Computed values

| Compound | Space group | System | Functional | Remark | Index of refraction (n) | Birefringence δ | measured |
|---|---|---|---|---|---|---|---|
| corundum-type chromia | - | on the r2SCAN+U structure | r²SCAN+U with independent particles and G0W0's gap, at long wavelengths | - | 2.39 | 0.0369 | refractive index 2.5 (eskolaite, approximate value) |
| orthorhombic bismuth zinc oxyborate | Pba2 | - | r²SCAN | of the electrons alone, at long wavelengths | 2.07 | 0.0692 | - |